- (101)-oriented α-cristobalite SiO₂ with a single-silanol surface concentration of 4.9 × 10¹⁴ cm⁻², C atom (in C8H17N2Ni; bonded to 3 H and C; 3.1 Å above the adsorbate-free surface's top heavy atom; one of 4 alike) of the adsorbed product of the step O-H* + Ni(iPr-amd)2 → O-Ni(iPr-amd)* + HiPr-amd (iPr-amd = N,N'-diisopropylacetamidinato), 0.61 nm⁻² coverage: HSE06 ΔSCF on r2SCAN+rVV10 geometries (remark: not checked against measurements; the product may have lower forms) C 1s CLS relative to C coordinated to 4 H in an isolated CH₄ molecule -0.05 eV
- surface-fluorinated (1̄11)-oriented monoclinic HfO₂ (fluorine areal density 18.3 nm⁻²), C atom (bonded to 3 H and C; C-C 1.51 Å; one of 3 alike) of intact adsorbed Si(OEt)4, 0.76 nm⁻² coverage: HSE06 ΔSCF on r2SCAN+rVV10 geometries (remark: not checked against measurements; the surface is metastable, as it has a lower form; a bond of the surface opens) C 1s BE shift relative to C bonded to 3 H and C in isolated gas-phase Si(OEt)4 1.55 eV